Computed values

Bi4Sb4Se6TeS5 (space group Pm) was studied in PBE+D3(BJ), where its mixing enthalpy with respect to R3m Bi2Sb2Se3Te3 and R3m Bi2Sb2Se3S3 equals 6.225 meV per atom. Bi2Sb2Se3TeS2 (space group Pm) was studied in r²SCAN+D3(BJ) (remark: doubtful: it includes the strain energy of another functional's geometry), where its mixing enthalpy with respect to R3m Bi2Sb2Se3Te3 and R3m Bi2Sb2Se3S3 equals 4.503 meV per atom. Within r²SCAN+D3(BJ), Bi4Sb4Se6Te5S (space group Pm) (remark: doubtful: it includes the strain energy of another functional's geometry) is found to have a mixing enthalpy with respect to R3m Bi2Sb2Se3Te3 and R3m Bi2Sb2Se3S3 of -4.462 meV per atom.